Computed values

Task: estimate the Boltzmann equation in r2SCAN, with Si's mass set to 72.6 result for Ga₂ZnSiN₄ in I4̄2m (temperature: 300, grain: 20, mass of: Si, mass: 72.6).
Answer: wave-like tunneling fraction of the lattice thermal conductivity at 300 K from the Boltzmann transport equation in r2SCAN with the mass of one element altered 0.24 %, relative weight of four-phonon processes in the scattering of heat-conducting phonons at 300 K after changing the mass of one atomic species (r2SCAN Boltzmann transport) 3.1 %, phonon mean free path at 50% cumulative lattice thermal conductivity at 300 K (BTE, r2SCAN, one element's mass changed) 359.7 nm, r2SCAN phonon thermal conductivity in the a direction at 300 K from Boltzmann transport theory with one element's mass artificially altered 79.50 W m⁻¹ K⁻¹, κl,b (300 K, BTE, r2SCAN, mass substitution on one element) 79.50 W m⁻¹ K⁻¹ and phonon thermal conductivity in the c direction at 300 K from the BTE with r2SCAN force constants and one element assigned a different mass 87.46 W m⁻¹ K⁻¹

Task: estimate the Boltzmann equation in r2SCAN+rVV10, with In's mass set to 27 result for ordered In₀.₂₅Al₀.₇₅Sb in P4̄3m (temperature: 300, mass of: In, mass: 27.0).
Answer: wave-like tunneling fraction of the lattice thermal conductivity at 300 K from the Boltzmann transport equation in r2SCAN with the mass of one element altered 0.54 %, relative weight of four-phonon processes in the scattering of heat-conducting phonons at 300 K after changing the mass of one atomic species (r2SCAN Boltzmann transport) 20.2 %, phonon mean free path at 50% cumulative lattice thermal conductivity at 300 K (BTE, r2SCAN, one element's mass changed) 331.6 nm, r2SCAN phonon thermal conductivity in the a direction at 300 K from Boltzmann transport theory with one element's mass artificially altered 34.79 W m⁻¹ K⁻¹, κl,b (300 K, BTE, r2SCAN, mass substitution on one element) 34.79 W m⁻¹ K⁻¹ and phonon thermal conductivity in the c direction at 300 K from the BTE with r2SCAN force constants and one element assigned a different mass 34.79 W m⁻¹ K⁻¹

Task: estimate the Boltzmann equation in r2SCAN+rVV10, with Sr's mass set to 40 result for Y₂PrSr₂As₄Br in R3̄m (temperature: 300, mass of: Sr, mass: 40.0).
Answer: wave-like tunneling fraction of the lattice thermal conductivity at 300 K from the Boltzmann transport equation in r2SCAN with the mass of one element altered 2.99 %, relative weight of four-phonon processes in the scattering of heat-conducting phonons at 300 K after changing the mass of one atomic species (r2SCAN Boltzmann transport) 12.9 %, phonon mean free path at 50% cumulative lattice thermal conductivity at 300 K (BTE, r2SCAN, one element's mass changed) 20.6 nm, r2SCAN phonon thermal conductivity in the a direction at 300 K from Boltzmann transport theory with one element's mass artificially altered 5.34 W m⁻¹ K⁻¹, κl,b (300 K, BTE, r2SCAN, mass substitution on one element) 5.34 W m⁻¹ K⁻¹ and phonon thermal conductivity in the c direction at 300 K from the BTE with r2SCAN force constants and one element assigned a different mass 2.18 W m⁻¹ K⁻¹

Task: estimate the Boltzmann equation in r2SCAN, with Mg's mass set to 65.4 result for B3 magnesium sulphide (temperature: 300, mass of: Mg, mass: 65.4).
Answer: wave-like tunneling fraction of the lattice thermal conductivity at 300 K from the Boltzmann transport equation in r2SCAN with the mass of one element altered 0.54 %, relative weight of four-phonon processes in the scattering of heat-conducting phonons at 300 K after changing the mass of one atomic species (r2SCAN Boltzmann transport) 13.2 %, phonon mean free path at 50% cumulative lattice thermal conductivity at 300 K (BTE, r2SCAN, one element's mass changed) 174.7 nm, r2SCAN phonon thermal conductivity in the a direction at 300 K from Boltzmann transport theory with one element's mass artificially altered 30.77 W m⁻¹ K⁻¹, κl,b (300 K, BTE, r2SCAN, mass substitution on one element) 30.77 W m⁻¹ K⁻¹ and phonon thermal conductivity in the c direction at 300 K from the BTE with r2SCAN force constants and one element assigned a different mass 30.77 W m⁻¹ K⁻¹

Q: What does Boltzmann equation in r2SCAN, with Ba's mass set to 87.6 give for Ba₂AlTaO₆ (barium aluminum tantalate) in Fm3̄m (temperature: 300, mass of: Ba, mass: 87.6)?
A: The wave-like tunneling fraction of the lattice thermal conductivity at 300 K from the Boltzmann transport equation in r2SCAN with the mass of one element altered is 4.90 %, the relative weight of four-phonon processes in the scattering of heat-conducting phonons at 300 K after changing the mass of one atomic species (r2SCAN Boltzmann transport) is 4.3 %, the phonon mean free path at 50% cumulative lattice thermal conductivity at 300 K (BTE, r2SCAN, one element's mass changed) is 35.1 nm, the r2SCAN phonon thermal conductivity in the a direction at 300 K from Boltzmann transport theory with one element's mass artificially altered is 8.09 W m⁻¹ K⁻¹, the κl,b (300 K, BTE, r2SCAN, mass substitution on one element) is 8.09 W m⁻¹ K⁻¹ and the phonon thermal conductivity in the c direction at 300 K from the BTE with r2SCAN force constants and one element assigned a different mass is 8.09 W m⁻¹ K⁻¹.

Q: What does Boltzmann equation in r2SCAN+rVV10, with Si's mass set to 72.6 give for Be3SiSb2Te2 in P-4m2 (temperature: 300, mass of: Si, mass: 72.6)?
A: The wave-like tunneling fraction of the lattice thermal conductivity at 300 K from the Boltzmann transport equation in r2SCAN with the mass of one element altered is 0.12 %, the relative weight of four-phonon processes in the scattering of heat-conducting phonons at 300 K after changing the mass of one atomic species (r2SCAN Boltzmann transport) is 7.6 %, the phonon mean free path at 50% cumulative lattice thermal conductivity at 300 K (BTE, r2SCAN, one element's mass changed) is 154.5 nm, the r2SCAN phonon thermal conductivity in the a direction at 300 K from Boltzmann transport theory with one element's mass artificially altered is 46.96 W m⁻¹ K⁻¹, the κl,b (300 K, BTE, r2SCAN, mass substitution on one element) is 46.96 W m⁻¹ K⁻¹ and the phonon thermal conductivity in the c direction at 300 K from the BTE with r2SCAN force constants and one element assigned a different mass is 30.43 W m⁻¹ K⁻¹.

Task: estimate the Boltzmann equation in r2SCAN, with Ir's mass set to 102.9 result for AlIrO3 in P63/mmc (temperature: 300, mass of: Ir, mass: 102.9).
Answer: wave-like tunneling fraction of the lattice thermal conductivity at 300 K from the Boltzmann transport equation in r2SCAN with the mass of one element altered 0.18 %, relative weight of four-phonon processes in the scattering of heat-conducting phonons at 300 K after changing the mass of one atomic species (r2SCAN Boltzmann transport) 1.9 %, phonon mean free path at 50% cumulative lattice thermal conductivity at 300 K (BTE, r2SCAN, one element's mass changed) 127.1 nm, r2SCAN phonon thermal conductivity in the a direction at 300 K from Boltzmann transport theory with one element's mass artificially altered 160.41 W m⁻¹ K⁻¹, κl,b (300 K, BTE, r2SCAN, mass substitution on one element) 160.41 W m⁻¹ K⁻¹ and phonon thermal conductivity in the c direction at 300 K from the BTE with r2SCAN force constants and one element assigned a different mass 44.37 W m⁻¹ K⁻¹

Task: estimate the Boltzmann equation in r2SCAN, with Pt's mass set to 106.4 result for Pt₅Pd₃Se₈ in P4̄ (temperature: 300, grain: 50, mass of: Pt, mass: 106.4).
Answer: wave-like tunneling fraction of the lattice thermal conductivity at 300 K from the Boltzmann transport equation in r2SCAN with the mass of one element altered 1.36 %, relative weight of four-phonon processes in the scattering of heat-conducting phonons at 300 K after changing the mass of one atomic species (r2SCAN Boltzmann transport) 7.7 %, phonon mean free path at 50% cumulative lattice thermal conductivity at 300 K (BTE, r2SCAN, one element's mass changed) 139.3 nm, r2SCAN phonon thermal conductivity in the a direction at 300 K from Boltzmann transport theory with one element's mass artificially altered 13.67 W m⁻¹ K⁻¹, κl,b (300 K, BTE, r2SCAN, mass substitution on one element) 13.67 W m⁻¹ K⁻¹ and phonon thermal conductivity in the c direction at 300 K from the BTE with r2SCAN force constants and one element assigned a different mass 11.13 W m⁻¹ K⁻¹

Task: estimate the Boltzmann equation in r2SCAN, with Pd's mass set to 195.1 result for Sn₂PtPdZr₂ in P4̄m2 (temperature: 300, mass of: Pd, mass: 195.1).
Answer: wave-like tunneling fraction of the lattice thermal conductivity at 300 K from the Boltzmann transport equation in r2SCAN with the mass of one element altered 0.58 %, relative weight of four-phonon processes in the scattering of heat-conducting phonons at 300 K after changing the mass of one atomic species (r2SCAN Boltzmann transport) 5.0 %, phonon mean free path at 50% cumulative lattice thermal conductivity at 300 K (BTE, r2SCAN, one element's mass changed) 61.3 nm, r2SCAN phonon thermal conductivity in the a direction at 300 K from Boltzmann transport theory with one element's mass artificially altered 14.37 W m⁻¹ K⁻¹, κl,b (300 K, BTE, r2SCAN, mass substitution on one element) 14.37 W m⁻¹ K⁻¹ and phonon thermal conductivity in the c direction at 300 K from the BTE with r2SCAN force constants and one element assigned a different mass 14.26 W m⁻¹ K⁻¹

Task: estimate the Boltzmann equation in r2SCAN, with Hf's mass set to 118.7 result for SnHfO₄ in Cmmm (temperature: 300, mass of: Hf, mass: 118.7).
Answer: wave-like tunneling fraction of the lattice thermal conductivity at 300 K from the Boltzmann transport equation in r2SCAN with the mass of one element altered 0.99 %, relative weight of four-phonon processes in the scattering of heat-conducting phonons at 300 K after changing the mass of one atomic species (r2SCAN Boltzmann transport) 3.5 %, phonon mean free path at 50% cumulative lattice thermal conductivity at 300 K (BTE, r2SCAN, one element's mass changed) 74.8 nm, r2SCAN phonon thermal conductivity in the a direction at 300 K from Boltzmann transport theory with one element's mass artificially altered 28.78 W m⁻¹ K⁻¹, κl,b (300 K, BTE, r2SCAN, mass substitution on one element) 28.82 W m⁻¹ K⁻¹ and phonon thermal conductivity in the c direction at 300 K from the BTE with r2SCAN force constants and one element assigned a different mass 47.81 W m⁻¹ K⁻¹

Q: What does Boltzmann equation in r2SCAN+rVV10, with P's mass set to 80 give for MoP2S2 in P3m1 (temperature: 300, mass of: P, mass: 80.0)?
A: The wave-like tunneling fraction of the lattice thermal conductivity at 300 K from the Boltzmann transport equation in r2SCAN with the mass of one element altered is 0.00 %, the relative weight of four-phonon processes in the scattering of heat-conducting phonons at 300 K after changing the mass of one atomic species (r2SCAN Boltzmann transport) is 10.0 %, the phonon mean free path at 50% cumulative lattice thermal conductivity at 300 K (BTE, r2SCAN, one element's mass changed) is 98.1 nm, the r2SCAN phonon thermal conductivity in the a direction at 300 K from Boltzmann transport theory with one element's mass artificially altered is 67.90 W m⁻¹ K⁻¹, the κl,b (300 K, BTE, r2SCAN, mass substitution on one element) is 67.90 W m⁻¹ K⁻¹ and the phonon thermal conductivity in the c direction at 300 K from the BTE with r2SCAN force constants and one element assigned a different mass is 0.72 W m⁻¹ K⁻¹.

Q: What does Boltzmann equation in r2SCAN, with Ba's mass set to 88.9 give for AlYBa₂O₅ in P2₁/c (temperature: 300, mass of: Ba, mass: 88.9)?
A: The wave-like tunneling fraction of the lattice thermal conductivity at 300 K from the Boltzmann transport equation in r2SCAN with the mass of one element altered is 25.41 %, the relative weight of four-phonon processes in the scattering of heat-conducting phonons at 300 K after changing the mass of one atomic species (r2SCAN Boltzmann transport) is 12.3 %, the phonon mean free path at 50% cumulative lattice thermal conductivity at 300 K (BTE, r2SCAN, one element's mass changed) is 19.2 nm, the r2SCAN phonon thermal conductivity in the a direction at 300 K from Boltzmann transport theory with one element's mass artificially altered is 1.89 W m⁻¹ K⁻¹, the κl,b (300 K, BTE, r2SCAN, mass substitution on one element) is 2.22 W m⁻¹ K⁻¹ and the phonon thermal conductivity in the c direction at 300 K from the BTE with r2SCAN force constants and one element assigned a different mass is 1.86 W m⁻¹ K⁻¹.

Q: What does Boltzmann equation in r2SCAN+rVV10, with Zn's mass set to 9 give for Zn₄GeTe₅ in P3m1 (temperature: 300, mass of: Zn, mass: 9.0)?
A: The wave-like tunneling fraction of the lattice thermal conductivity at 300 K from the Boltzmann transport equation in r2SCAN with the mass of one element altered is 2.66 %, the relative weight of four-phonon processes in the scattering of heat-conducting phonons at 300 K after changing the mass of one atomic species (r2SCAN Boltzmann transport) is 13.4 %, the phonon mean free path at 50% cumulative lattice thermal conductivity at 300 K (BTE, r2SCAN, one element's mass changed) is 30.2 nm, the r2SCAN phonon thermal conductivity in the a direction at 300 K from Boltzmann transport theory with one element's mass artificially altered is 5.85 W m⁻¹ K⁻¹, the κl,b (300 K, BTE, r2SCAN, mass substitution on one element) is 5.85 W m⁻¹ K⁻¹ and the phonon thermal conductivity in the c direction at 300 K from the BTE with r2SCAN force constants and one element assigned a different mass is 2.43 W m⁻¹ K⁻¹.